Calculated properties

compound  symmetry  system  theory  remark  result
HfRhSn  P6̄2m, No. 189  cell and coordinates from the r²SCAN meta-GGA  PBEsol + Boltzmann transport with a constant relaxation time  the same calculation in r2SCAN missed its lab check on Hall coefficients for a constant mean free path; so anisotropic that a polycrystal's value can lie far from the mean; numerically unsure, as it hardly conducts in one direction  ordinary weak-field Hall coefficient at 295 K (negative if electron-like) (field along a) 5.53 ×10⁻¹⁰ m³/C; ordinary weak-field Hall coefficient at 295 K (negative if electron-like) (field along c) -32.6 ×10⁻¹⁰ m³/C; ordinary weak-field Hall coefficient at 295 K (negative if electron-like) (averaged over directions) -7.17 ×10⁻¹⁰ m³/C
InLu₂Ni₂  P4/mbm, No. 127  cell and coordinates from the r²SCAN meta-GGA  LAK + Boltzmann transport with a constant mean free path  the same calculation in r2SCAN missed its lab check  ordinary weak-field Hall coefficient at 295 K (negative if electron-like) (field along a) -0.985 ×10⁻¹⁰ m³/C; ordinary weak-field Hall coefficient at 295 K (negative if electron-like) (field along c) 0.264 ×10⁻¹⁰ m³/C; ordinary weak-field Hall coefficient at 295 K (negative if electron-like) (averaged over directions) -0.568 ×10⁻¹⁰ m³/C
Heusler GaNi₂Zr  Fm3̄m, No. 225  cell and coordinates from the r²SCAN meta-GGA  HSE06 + Boltzmann transport with a constant mean free path  the same calculation in r2SCAN missed its lab check; the lattice has imaginary phonons at 295 K in one or more functionals; the mean Hall coefficient's sign depends on the scattering that is assumed  ordinary weak-field Hall coefficient at 295 K (negative if electron-like) -0.058 ×10⁻¹⁰ m³/C
Nb₅Te₄  I4/m, No. 87  cell and coordinates from the r²SCAN meta-GGA  LAK + Boltzmann transport with a constant relaxation time  the same calculation in r2SCAN missed its lab check on Hall coefficients for a constant mean free path; the mean Hall coefficient's sign depends on the scattering that is assumed  ordinary weak-field Hall coefficient at 295 K (negative if electron-like) (field along a) -2.05 ×10⁻¹⁰ m³/C; ordinary weak-field Hall coefficient at 295 K (negative if electron-like) (field along c) -4.95 ×10⁻¹⁰ m³/C; ordinary weak-field Hall coefficient at 295 K (negative if electron-like) (averaged over directions) -3.02 ×10⁻¹⁰ m³/C
La₃Se₄  I4̄3d, No. 220  cell and coordinates from the r²SCAN meta-GGA  LAK + Boltzmann transport with a constant mean free path  the same calculation in r2SCAN missed its lab check; without dispersion, so weakly bound layers or chains may lie too far apart  ordinary weak-field Hall coefficient at 295 K (negative if electron-like) -9.96 ×10⁻¹⁰ m³/C
Ge₂LaRh₂  I4/mmm, No. 139  cell and coordinates from the r²SCAN meta-GGA  r2SCAN + Boltzmann transport with a constant mean free path  this method missed its lab check; a component's sign depends on the scattering that is assumed; the bands' parts of the mean Hall coefficient nearly cancel, so unequal scattering could change even its sign; so anisotropic that a polycrystal's value can lie far from the mean  ordinary weak-field Hall coefficient at 295 K (negative if electron-like) (field along a) 3.25 ×10⁻¹⁰ m³/C; ordinary weak-field Hall coefficient at 295 K (negative if electron-like) (field along c) -5.13 ×10⁻¹⁰ m³/C; ordinary weak-field Hall coefficient at 295 K (negative if electron-like) (averaged over directions) 0.455 ×10⁻¹⁰ m³/C
AuH₃Ti₃  Pm3̄n, No. 223  cell and coordinates from the r²SCAN meta-GGA  HSE06 + Boltzmann transport with a constant relaxation time  the same calculation in r2SCAN missed its lab check on Hall coefficients for a constant mean free path  ordinary weak-field Hall coefficient at 295 K (negative if electron-like) 23.2 ×10⁻¹⁰ m³/C
AuSb2  Pa-3  r2SCAN structure  r2SCAN + Boltzmann transport with a constant relaxation time  this method missed its lab check on Hall coefficients for a constant mean free path  ordinary weak-field Hall coefficient at 295 K (negative if electron-like) -2.72 ×10⁻¹⁰ m³/C